SrCa3Te3S (Amm2) by PBEsol -> reciprocal of the direction-averaged inverse hole effective mass 0.360 m₀, isotropic shear modulus μ (Hill approximation) 27.05 GPa, Young's modulus (Voigt–Reuss–Hill average) 67.05 GPa, highest Gamma-point phonon wavenumber of the calculated cell 236.1 1/cm, mixing enthalpy with respect to Cmmm SrCa3S4 and Cmmm SrCa3Te4 39.73 meV/atom, ν_H 0.240
ZnLa2 (Cmcm), lattice parameters set to MgLa2 values by HSEsol -> calculated electronic band gap 0.00 eV
Sn2PbTe3 (P6322) by PET-OMat-S (machine-learned potential) -> highest Gamma-point phonon wavenumber of the calculated cell 116.2 1/cm
Ra4BiP3H4 (R3m) by r2SCAN+rVV10 -> reciprocal of the direction-averaged inverse hole effective mass 0.284 m₀
Sn3Si4C3 (R3m), (0001) in-plane biaxial strain of +2% by r2SCAN (remark: doubtful: the k-mesh, or the interpolation on it, may be too coarse) -> minimum optical phonon frequency ω_min at the Γ point (imaginary modes negative) 43.78 1/cm
Mg2Cd2HgTe5 (Imm2) by PBEsol -> reciprocal of the direction-averaged inverse hole effective mass 0.232 m₀, isotropic shear modulus μ (Hill approximation) 12.90 GPa, Young's modulus (Voigt–Reuss–Hill average) 34.87 GPa, ν_H 0.351, polycrystalline longitudinal sound velocity 3.213 km s⁻¹
Be4Si3CN8 (C2) by PBEsol (remark: without LO-TO splitting) -> highest-frequency Γ mode without LO–TO splitting 1023 1/cm
Al2S3 (I41md) by PBEsol -> V/N 23.6 Å³/atom